* Na3OCl (space group Pm-3m), (100) surface, ending in half a plane of NaCl over Na2O, from the bulk band edges: r2SCAN ionization energy 3.74 eV